Simulation summary

Calculations on α-Bi2SeO5 (biaxially strained by -4.5% in the (100) plane) with r²SCAN+D4 yield an electron effective mass of 0.67 m_0.